{"compound": "isolated Y adatom on the bare InP(110) surface", "method": "r²SCAN+rVV10", "remark": "this method missed its lab check on barriers; a lower site may have been missed; the adatom is metastable, as it's lower once it enters or rearranges the surface; it may sink or react before it hops; it lies within the top layers, so is no ordinary adatom", "ΔE_hop, easy direction [eV]": 0.809, "second-lowest directional hopping barrier for surface diffusion [eV]": 1.521}
{"compound": "lone Au adatom on 1.5% biaxially compressed Ag(111)", "method": "RPBE", "remark": "not checked against measurements", "ΔE_hop, easy direction [eV]": 0.070}
{"compound": "a single S adatom on bare GaN(10-10)", "method": "HSE06//r²SCAN+rVV10", "remark": "the same calculation in r2SCAN+rVV10 missed its lab check on barriers; assumes that the spin changes freely along the path", "ΔE_hop, easy direction [eV]": 1.524, "second-lowest directional hopping barrier for surface diffusion [eV]": 1.556}
{"compound": "one Na adatom on the H-saturated 4H-SiC(0001) surface, a single H on each topmost Si atom", "method": "r²SCAN+rVV10", "remark": "this method missed its lab check on barriers; may depend on the cell and k-mesh", "ΔE_hop, easy direction [eV]": 0.039}
{"compound": "single zinc adatom on the fluorine-terminated (111) surface of silicon (one fluorine atom per top-layer atom)", "method": "PBEsol", "remark": "the same calculation in r2SCAN+rVV10 missed its lab check on barriers; an idealized termination", "ΔE_hop, easy direction [eV]": 0.010}
{"compound": "individual Pt atom on the (100) surface of Mo", "method": "PBEsol", "remark": "the same calculation in r2SCAN+rVV10 missed its lab check on barriers; a lower route may have been missed", "ΔE_hop, easy direction [eV]": 1.044, "second-lowest directional hopping barrier for surface diffusion [eV]": 1.088}
{"compound": "isolated P adatom on the clean (001) surface of tetragonal β-Mo2N-type W2N", "method": "r²SCAN+rVV10", "remark": "this method missed its lab check on barriers; a lower route may have been missed; the slab's magnetism may be an artefact; the surface is metastable, as it has a lower form", "ΔE_hop, easy direction [eV]": 2.309, "second-lowest directional hopping barrier for surface diffusion [eV]": 2.309}
{"compound": "a single Au adatom on bare monoclinic ZrO2(-111)", "method": "rev-vdW-DF2", "remark": "the same calculation in r2SCAN+rVV10 missed its lab check on barriers", "ΔE_hop, easy direction [eV]": 0.302, "second-lowest directional hopping barrier for surface diffusion [eV]": 0.427}
{"compound": "a single Sn adatom on bare TaC(100)", "method": "rev-vdW-DF2", "remark": "the same calculation in r2SCAN+rVV10 missed its lab check on barriers", "ΔE_hop, easy direction [eV]": 0.551}
{"compound": "individual Zn atom on the (111) surface of Rh", "method": "r²SCAN+rVV10", "remark": "this method missed its lab check on barriers; the slab's magnetism may be an artefact", "ΔE_hop, easy direction [eV]": 0.107}
{"compound": "single Ge adatom on Ge(100)-(2×1), with one H on each dimer atom", "method": "PBEsol", "remark": "the same calculation in r2SCAN+rVV10 missed its lab check on barriers", "ΔE_hop, easy direction [eV]": 0.868, "second-lowest directional hopping barrier for surface diffusion [eV]": 1.127}
{"compound": "individual B atom on the (111) surface of Au", "method": "PBEsol", "remark": "the same calculation in r2SCAN+rVV10 missed its lab check on barriers", "ΔE_hop, easy direction [eV]": 0.184}